{"compound": "Sn7C", "space_group": "No. 215", "method": "HISS", "DOS within ~0.4 eV of EF [states/eV per atom]": 0.210}
{"compound": "TiV3C2P2", "space_group": "P3m1", "system": "neutral P vacancy (next to 3 Ti and 3 V), 32-atom cell, from the pure elements", "method": "DFT (PBEsol)", "E_form [eV]": 2.63}
{"compound": "Ni6ZrGe6", "space_group": "No. 162", "system": "neutral point defect Zr_Ge (site 1 of 3), 39-atom host supercell", "method": "PBEsol+DMFT", "largest long-lived d-shell local moment in the paramagnetic state [Bohr magnetons]": 0.074, "largest instantaneous d-shell magnetic moment [Bohr magnetons]": 0.987}
{"compound": "Pt2SnVSe8", "space_group": "No. 12", "system": "freestanding sheet, 1 ML", "method": "PBEsol+DMFT", "calculated electronic band gap [eV]": 0.00}
{"compound": "IrBaO3", "space_group": "No. 15", "system": "point defect As_O (site 5 of 5), 1/18 substitution", "method": "r2SCAN meta-GGA", "substitution energy E_sub [eV]": 4.23}
{"compound": "AlCr4CuSe8", "space_group": "No. 216", "method": "HSE06 hybrid DFT", "calculated largest Eg near the Fermi energy [eV]": 1.152, "calculated ε(lowest unoccupied) − ε(highest occupied) [eV]": 1.152, "largest local spin magnetic moment μ_spin [Bohr magnetons]": 3.233}
{"compound": "Hf2TaSe3Te3", "space_group": "P3m1", "method": "r²SCAN+rVV10", "DOS within ~0.4 eV of EF [states/eV per atom]": 0.336}
{"compound": "Al4CuPdSc2", "space_group": "No. 38", "system": "(110) face, slab thickness = 8.8 Å", "method": "HSE06 hybrid DFT", "DOS within ~0.2 eV of EF [states/eV per atom]": 0.397}
{"compound": "Sn4CuCo", "space_group": "No. 166", "system": "(11-20) face, slab thickness = 4.4 Å", "method": "PBEsol+DMFT", "calculated electronic band gap [eV]": 0.00}
{"compound": "TiBaAs2O8", "space_group": "No. 147", "system": "point defect N_O (4-fold site), 1/24 substitution", "method": "PBEsol+U", "total magnetization of the cell [Bohr magnetons]": 1, "largest local spin magnetic moment μ_spin [Bohr magnetons]": 0.725}
{"compound": "GaAl2As3", "space_group": "Pmn21", "system": "(100) surface, 8.0 Å film", "method": "DFT-LDA", "ionization potential [eV]": 5.31}
{"compound": "Zn2Rh4TiMg", "space_group": "No. 123", "method": "r²SCAN+SOC", "DOS within ~0.4 eV of EF [states/eV per atom]": 0.395}